formula & space group & method & modulus of rigidity (Hill average) [GPa] & E_Hill [GPa] & elastic tensor component C11 [GPa] & elastic tensor component C12 [GPa] & elastic tensor component C13 [GPa] & elastic tensor component C33 [GPa] \\
\hline
In3I2Br & P-6m2, #187 & PET-OMAD-S (machine-learned potential) & 4.45 & 12.27 & 17.90 & 14.46 & 18.66 & 28.59 \\
InGaAl2O6 & R3 & MACE-MPA-0 (machine-learned potential) & 94.74 & 244.7 & 355.3 & 155.9 & 108.5 & 312.8 \\